Calculations on AgKS₄Y₂ (space group Cmcm, no. 63) with r2SCAN yield a V_zz(Y) of 1.77 ×10²¹ V/m² and an Y-site field-gradient asymmetry parameter of 0.33. Calculations on C₈H₂₂N₂O₇ (space group P2₁, no. 4) with r2SCAN+rVV10 yield an electron m* (∥ a) of 6.2 mₑ, an effective mass of electrons along the ab-plane normal of 24 mₑ and a m_e* along b of 49 mₑ. Calculations on Zr3TiMn8 (space group P1) with r2SCAN yield a C45 of 0.2 GPa, a C46 of 0.9 GPa and a C56 of 8.7 GPa. Calculations on AlLa₂OSc (space group P4/mmm, no. 123) with r2SCAN yield a 5d orbital population per La atom (occupied states) of 2.2, a centre of gravity of the occupied La 5d states with respect to the Fermi energy of -1.63 eV, a 4f orbital population per La atom (occupied states) of 0.1, a centre of gravity of the occupied La 4f states with respect to the Fermi energy of -1.68 eV, a 3d orbital population per Sc atom (occupied states) of 1.5 and a centre of gravity of the occupied Sc 3d states with respect to the Fermi energy of -1.79 eV. Calculations on BiNSr₄Te (space group Cmcm, no. 63) with r2SCAN+rVV10 yield a mean atoms-in-molecules (AIM) charge on Sr of 1.39 e, a mean atoms-in-molecules (AIM) charge on Bi of -2.01 e, a mean atoms-in-molecules (AIM) charge on N of -2.01 e and a mean atoms-in-molecules (AIM) charge on Te of -1.55 e. With r2SCAN, we obtain for Ag4SiP8 (space group I41/a) a closest P–P contact distance of 2.18 angstrom, a minimum silicon–phosphorus bond distance d_min of 2.26 angstrom and a minimum silver–phosphorus bond distance d_min of 2.49 angstrom. Calculations on La2MgZn3In4 (space group P-4m2) with r2SCAN yield a minimum zinc–indium bond distance d_min of 2.58 angstrom, a minimum magnesium–indium bond distance d_min of 2.79 angstrom and a minimum lanthanum–zinc bond distance d_min of 3.41 angstrom. Calculations on Y5IrIn4 (space group P4/mmm) with r2SCAN yield an average Bader volume of Y of 17.5 Å³, an average Bader volume of Ir of 29.2 Å³ and an average Bader volume of In of 33.7 Å³. Calculations on HLaLiSb (space group P4/nmm, no. 129) with r2SCAN yield an in-plane (ab) electron effective mass of 0.25 mₑ and an electron effective mass m_e* along the c direction of 26 mₑ. Calculations on F₆Rb₂Ti (space group P6₃mc, no. 186) with r2SCAN yield a mean atoms-in-molecules (AIM) charge on Rb of 0.93 e, a mean atoms-in-molecules (AIM) charge on Ti of 2.52 e and a mean atoms-in-molecules (AIM) charge on F of -0.73 e. Calculations on PbC₁₂N₄H₁₀Cl₂ (space group P1̄, no. 2) with r2SCAN+rVV10 yield a C24 of -24.6 GPa, a C25 of 8.9 GPa, a C26 of -1.5 GPa, a C34 of -12.0 GPa, a C35 of 3.6 GPa and a C36 of -3.8 GPa. Calculations on Ba₂Li₂O₆Tc (space group R3̄m, no. 166) with r2SCAN yield a technetium site moment of 0.56 μB.